GGA-PBE gives YLuF₆ (P2/m, No. 10) a bulk modulus K of 85 GPa.

GGA-PBE gives a nanosheet of MnTe (on the lattice of CuTe) a net spin moment of 0.85 Bohr magnetons per atom.

rSCAN gives PtCuAl (F-43m, No. 216) a V/N of 15.6 Å³/atom.

PBE+D3(BJ) gives LiGaS₂ (Pmmm, No. 47) (remark: doubtful: so small a gap may close between the k-points) a calculated bandgap of 0.09 eV. In the lab, LiGaS2 (Pna21) shows a band gap of 4.15 eV.

GGA-PBE gives AuBe5-type HfNi₅ (-3% uniaxial strain along [110]) a V/N of 12.2 Å³/atom.

GGA-PBE gives monoclinic WO₃ (P2₁/c, No. 14) (+3.6% shear strain between [100] and [010]) (remark: doubtful) a CBM effective mass of 0.44 m_0. Experimentally, unstrained WO3 (P21/c) has an electron mass of 0.9 m_e (298 K, approximate value).

GGA-PBE predicts that LaLuO₃ (P3m1, No. 156) (+0.5% biaxial strain in the (0001) plane) has an E_strain of 0.455 meV per atom and an average in-plane stress (σxx + σyy)/2 (tensile > 0) of 1.155 GPa.

r²SCAN gives Na2ZnHfO4 (C2/m) (+1.2% shear strain between [010] and [100]) a calculated bandgap of 3.60 eV.

PET-MAD-S 1.6+D3(BJ) (machine-learned potential) predicts that Cs₂CdF₂Cl₂ (P4/mmm, No. 123) has a lowest optical-branch frequency at the BZ center (negative for an imaginary mode) of 46.19 1/cm.

MACE-MPA-0 (machine-learned potential) predicts that CoAl₅ (P4/mmm, No. 123) has a bulk modulus K of 99 GPa.

GGA-PBE predicts that Co₃NiSi₈ (Pm-3m, No. 221) (remark: doubtful) has a density of states within about 0.4 eV of the Fermi energy of 0.301 states/eV per atom.

GGA-PBE predicts that ZrSiC2 (P63mc) (+1.5% biaxial strain in the (0001) plane) has a CBM effective mass of 0.52 m_0.

HSE predicts that ordered K₁.₅Li₀.₅O (Pn-3m, No. 224) (at 16 GPa) has a calculated minimum direct energy gap of 3.780 eV.

RPBE predicts that SrZn₂PAs (P4mm, No. 99) has a CBM effective mass of 0.19 m_0.

GGA-PBE gives CeFeSi (P4/nmm, No. 129) a net spin moment of 0.00 Bohr magnetons per atom.

PET-OMat-S (machine-learned potential) gives cubic K₃Bi a heat of formation of -0.34 eV per atom. Experimentally, K3Bi (P63/mmc) has a formation enthalpy of -226.4 kJ/mol.

GGA-PBE predicts that Ce₂ZrO₆ (P-3m1, No. 164) (remark: without LO-TO splitting) has a highest phonon wavenumber at q = 0 (without LO–TO splitting) of 541 1/cm.

AM05 gives Mn₆GaSn (P-6m2, No. 187) (no spin) a density of states within about 0.2 eV of the Fermi energy of 2.217 states/eV per atom.

GGA-PBEsol predicts that a nanosheet of HfSe₂ (on the lattice of TiSe2) has an E_vac − EF of 5.08 eV.

PBE+D3(BJ) predicts that AuBiO₂ (P4mm, No. 99) has a heat of formation of -0.35 eV per atom.

r²SCAN predicts that beta-WB (Cmcm) has a density of states within about 0.2 eV of the Fermi energy of 0.374 states/eV per atom, a mean carrier speed at the Fermi energy of 6.986 10⁵ m/s and a temperature of fusion (T_fus) of 2697 K. Experimentally, it has a melting point of 2665 °C (β, orthorhombic).

rev-vdW-DF2 gives BaSrHf₂O₆ (P4/mmm, No. 123) (-2.4% uniaxial strain along [001]) (remark: doubtful) a harmonic average of the effective mass of holes over crystal directions of 1.150 m_0.

BLYP gives Si₂GeO₆ (C222, No. 21) (+0.8% biaxial strain in the (001) plane) a CBM effective mass of 1.61 m_0.

GGA-PBE predicts that InAlPAs (Pmn2₁, No. 31) (remark: without LO-TO splitting) has a highest phonon wavenumber at q = 0 (without LO–TO splitting) of 394 1/cm.

GGA-PBEsol predicts that CdMg4STe4 (Imm2) has a calculated minimum direct energy gap of 1.662 eV.

r²SCAN gives Y₄HfZrO₁₀ (Amm2, No. 38) a harmonic average of the effective mass of holes over crystal directions of 1.708 m_0.

GGA-PBE gives AgInV₂O₆ (P4/mmm, No. 123) (at 16 GPa) a calculated bandgap of 0.00 eV.

PET-OMat-S (machine-learned potential) predicts that Cu₆GaPb (Pmm2, No. 25) (-2% uniaxial strain along [100]) has an E_strain of 1.773 meV per atom and a σ (uniaxial, tension positive) of -1.942 GPa.

GFN1-xTB (tight binding) predicts that WMo3S3Se5 (P3m1) (+1.5% biaxial strain in the (0001) plane) has a V/N of 19.3 Å³/atom.

GGA-PBEsol predicts that ScAl₃O₆ (Cm, No. 8) (remark: doubtful: it includes the strain energy of another functional's geometry) has a heat of formation of -3.17 eV per atom.

LDA gives Cs₃BrI₂ (P4/mmm, No. 123) (remark: doubtful: it includes the strain energy of another functional's geometry) a heat of formation of -1.92 eV per atom.

LDA gives HfTa2NbC4 (Cmmm) (-1.5% uniaxial strain along [100]) a density of states within about 0.2 eV of the Fermi energy of 0.321 states/eV per atom.